Simulation summary

In–O bond cleavage in the In silicate cluster model [In(OH)₃-OSi(OH)₃]⁻ by HF₂⁻ in aqueous solution, plus 3 explicit H2O, etchant conc. 1 M, route beginning with attachment of the incoming group to the metal; ωB97M-V/SMD//B3LYP-D4 (remark: this method missed its lab check; continuum solvation is poor at so high a charge; the metal has fewer neighbors than in many solids, so may react far more easily than its film; the metal may hold too few waters; ωB97M-V's barriers on metals are below measured ones; forms with a further bridge, which can be much lower, were left out); in vacuo electronic energy contribution to the free energy of activation at 25 °C 1.5 kJ mol⁻¹; continuum solvation term of the activation Gibbs energy ΔG‡ at 25 °C 27.2 kJ mol⁻¹; ΔZPE‡ at 25 °C -4.0 kJ mol⁻¹; thermal enthalpy contribution to the Gibbs free energy of activation at 25 °C -2.7 kJ mol⁻¹; −TΔ‡S (25 °C) 4.6 kJ mol⁻¹
random fcc Al₀.₉₁₇Zn₀.₀₈₃ alloy with an intrinsic stacking fault on (111), no segregation; RPBE on r2SCAN geometries (remark: the same calculation in r2SCAN missed its lab check); fault energy γ 132 mJ/m²
a-InGaZnO₄ (cooling rate 270 K/ps), In atom (bonded to 5 O at 2.05 to 2.39 Å), defect-free quenched configuration #5; HSE06 on r2SCAN geometries (remark: such values missed their lab check, which had only other elements; a learned potential made the glass); ¹¹⁵In quadrupolar coupling constant C_Q 369 MHz
gas-phase reaction AlH3(N(CH3)3) → AlH3 + N(CH3)3; a collision-limit estimate on ωB97M(2)//PBE0-D3(BJ) with Lindemann falloff (remark: not checked against measurements); lg(k_upper / s⁻¹) at 300 °C, 100 Pa of N₂ 4.2